Within r2SCAN, Y<sub>3</sub>HfIr<sub>4</sub> (P4/mmm, No. 123) is found to have a ρ × λ (worst axis) of 37.2 ×10⁻¹⁶ Ω m².

Au5SnSb2 (P21/m) was studied in r2SCAN, where its ρ × λ (worst axis) equals 21.8 ×10⁻¹⁶ Ω m².

Mg3Au (P63cm) was studied in r2SCAN, where its ρ × λ (worst axis) equals 20.7 ×10⁻¹⁶ Ω m².

Within r2SCAN, Ta<sub>3</sub>S<sub>5</sub> (P1, No. 1) is found to have a ρ × λ (worst axis) of 647 ×10⁻¹⁶ Ω m².

Within r2SCAN, Sc<sub>4</sub>SbTeSe<sub>2</sub> (P2/m, No. 10) is found to have a ρ × λ (worst axis) of 27.7 ×10⁻¹⁶ Ω m².

La<sub>2</sub>Ag<sub>3</sub>Al (Cm, No. 8) was studied in r2SCAN, where its ρ × λ (worst axis) equals 29.8 ×10⁻¹⁶ Ω m².

Within r2SCAN, CaNi<sub>2</sub>Si (Cmcm, No. 63) is found to have a ρ × λ (worst axis) of 82.2 ×10⁻¹⁶ Ω m².

Within r2SCAN, Y<sub>2</sub>Ag<sub>3</sub>SnSe<sub>6</sub> (C2/m, No. 12) is found to have a ρ × λ (worst axis) of 107 ×10⁻¹⁶ Ω m².

Ca<sub>7</sub>Mg (I4/mmm, No. 139) was studied in r2SCAN, where its ρ × λ (worst axis) equals 19.5 ×10⁻¹⁶ Ω m².

Cu3AsO4 (I-42m) was studied in r2SCAN, where its ρ × λ (worst axis) equals 125 ×10⁻¹⁶ Ω m².

Within r2SCAN, La<sub>8</sub>Zn<sub>2</sub>Ga (C2/m, No. 12) is found to have a ρ × λ (worst axis) of 34.6 ×10⁻¹⁶ Ω m².

Within r2SCAN, VNi<sub>4</sub>Ge (C2/m, No. 12) is found to have a ρ × λ (worst axis) of 23.7 ×10⁻¹⁶ Ω m².

HoPdIn (P-62m) was studied in r2SCAN, where its ρ × λ (worst axis) equals 24.8 ×10⁻¹⁶ Ω m².

KZrS<sub>2</sub> (R-3m, No. 166) was studied in r2SCAN, where its ρ × λ (worst axis) equals 222 ×10⁻¹⁶ Ω m².

ZrTi3Fe4 (P4/mmm) was studied in r2SCAN, where its ρ × λ (worst axis) equals 9.57 ×10⁻¹⁶ Ω m² and its spin polarization of the current equals 27 %.

Ba3PdAg (Cmcm) was studied in r2SCAN, where its ρ × λ (worst axis) equals 62.2 ×10⁻¹⁶ Ω m².

VCo2Pd (R-3m) was studied in r2SCAN, where its ρ × λ (worst axis) equals 21.4 ×10⁻¹⁶ Ω m² and its spin polarization of the current equals -4 %.

YCuAuSi<sub>2</sub> (I-4m2, No. 119) was studied in r2SCAN, where its ρ × λ (worst axis) equals 20.0 ×10⁻¹⁶ Ω m².

Fe<sub>3</sub>GeC (C2/c, No. 15) was studied in r2SCAN, where its ρ × λ (worst axis) equals 80.3 ×10⁻¹⁶ Ω m².

Within r²SCAN+rVV10, Ba<sub>2</sub>GaN (Pnma, No. 62) is found to have a ρ × λ (worst axis) of 79.1 ×10⁻¹⁶ Ω m².

Au<sub>5</sub>Bi (Cmmm, No. 65) was studied in r2SCAN, where its ρ × λ (worst axis) equals 16.0 ×10⁻¹⁶ Ω m².

ScTi<sub>2</sub>Mo (P4/mmm, No. 123) was studied in r2SCAN, where its ρ × λ (worst axis) equals 17.3 ×10⁻¹⁶ Ω m² and its spin polarization of the current equals 37 %.

Ac<sub>4</sub>Ir<sub>2</sub>S (R-3m, No. 166) was studied in r²SCAN+rVV10, where its ρ × λ (worst axis) equals 536 ×10⁻¹⁶ Ω m².

Ca2CuAu3Ga4 (P-4m2) was studied in r2SCAN, where its ρ × λ (worst axis) equals 29.8 ×10⁻¹⁶ Ω m².